Calculated properties

Q: What does HISS give for SrAg2Al3 (P6/mmm)?
A: The volume is 20.3 Å³/atom.

Task: estimate the PBEsol result for CuSn2 (Pnnm).
Answer: volume 21.7 Å³/atom

Task: estimate the r2SCAN result for VPdGe (P-62m) (remark: not the ground state).
Answer: volume 15.2 Å³/atom

Q: What does HSE06 give for Cu2GeS2Se (Imm2) ((001)-plane biaxial strain: -0.5%)?
A: The energy relative to the unstrained cell is 0.287 meV/atom and the mean in-plane stress, positive in tension is -0.468 GPa.

Task: estimate the HSE06 result for H2AlCoO4 (Cm) (remark: doubtful: it includes the strain energy of another functional's geometry).
Answer: energy of mixing from HCoO2 and HAlO2 in the Cmc21 structure -3.411 meV/atom

Task: estimate the PBEsol+DMFT result for WRu3Al2 (P4/mmm) ((100)-plane biaxial strain: -1%).
Answer: largest lasting moment of a d shell in the paramagnet 0.030 μB, largest instantaneous moment of a d shell 1.478 μB and mass enhancement of the quasiparticles 1.083

Task: estimate the LDA result for TaNbC2 (I41/amd) (remark: doubtful: it includes the strain energy of another functional's geometry).
Answer: formation energy -0.64 eV/atom

Task: estimate the LDA (VWN) result for Ge3S2Se4 (P-3m1).
Answer: density of states within about 0.2 eV of the Fermi level 0.235 states/eV per atom